Task: estimate the optB88-vdW result for Te substituting for Se in Bi2O2Se in I4/mmm (1 in 5) (remark: doubtful: it includes the strain energy of another functional's geometry).
Answer: energy of substitution 0.51 eV

Task: estimate the TPSS result for Sc substituting for Nb in Ta2NbSi2 in P4/mbm (1 in 6) (remark: doubtful: it includes the strain energy of another functional's geometry).
Answer: energy of substitution -0.28 eV